Computed values

[r2SCAN] SnCu8Mg3 [R3m]: ratio of the second-greatest to the greatest of the three principal plasma energies = 0.92, share of sunlight that a flat surface absorbs = 28 %, transmittance of daylight through a film 10 nm thick = 23 %, plasmonic quality −ε1/ε2 at 800 nm = 0.50, reflectance at 800 nm = 64 %, contrast of the reflectance between polarisations at 800 nm = 10 points
[r2SCAN] IrLaCa3 [P4/mmm]: ratio of the second-greatest to the greatest of the three principal plasma energies = 1, share of sunlight that a flat surface absorbs = 40 %, transmittance of daylight through a film 10 nm thick = 43 %, plasmonic quality −ε1/ε2 at 633 nm = 0.42, reflectance at 633 nm = 57 %, contrast of the reflectance between polarisations at 633 nm = 18 points